{"compound": "WC-type zirconium monotelluride", "system": "+2.4% biaxial strain in the (10-10) plane", "method": "r2SCAN", "remark": "without LO-TO splitting", "highest Γ-point phonon frequency [cm-1]": 194}
{"compound": "trigonal Sn6SiC", "space_group": "P3m1", "method": "optB88-vdW", "remark": "without LO-TO splitting", "highest Γ-point phonon frequency [cm-1]": 487}
{"compound": "rhombohedral CdBi4Sb4Se", "space_group": "R3m", "method": "PBEsol", "remark": "doubtful: it relaxed to a cell whose proportions differ from the given one's by over 8%; without LO-TO splitting", "highest Γ-point phonon frequency [cm-1]": 181}
{"compound": "monoclinic Ca2P2O7 (dicalcium diphosphate)", "space_group": "C2/m", "method": "PBEsol", "remark": "without LO-TO splitting", "highest Γ-point phonon frequency [cm-1]": 1069}
{"compound": "tetragonal Zr3V2Zn", "space_group": "P4/mmm", "system": "on the lattice of Zr3Ti2Zn", "method": "PBEsol", "remark": "without LO-TO splitting", "highest Γ-point phonon frequency [cm-1]": 240}
{"compound": "rhombohedral Ga3Al2N2P3", "space_group": "R3m", "method": "r2SCAN", "remark": "doubtful: differences from other cells or methods may come from unequal k-meshes, smearings or other settings; without LO-TO splitting", "highest Γ-point phonon frequency [cm-1]": 708}
{"compound": "RbCuS", "space_group": "I4/mmm", "system": "started as I4/mmm", "method": "r2SCAN", "remark": "without LO-TO splitting", "highest Γ-point phonon frequency [cm-1]": 414}
{"compound": "AgTaWMo", "space_group": "Pm", "method": "PBEsol", "remark": "without LO-TO splitting", "highest Γ-point phonon frequency [cm-1]": 207}